Simulation summary

PET-OMat-S (machine-learned potential) predicts that In3Pd (#221) (in the PdCd3 lattice) has a Voigt–Reuss–Hill shear modulus of 12.02 GPa, a Young's modulus E in the Hill approximation of 34.79 GPa, an elastic constant C11 of 141.2 GPa, an elastic constant C12 of 94.51 GPa, an elastic constant C44 of 7.45 GPa and a Poisson's ratio νH in the Hill approximation of 0.447.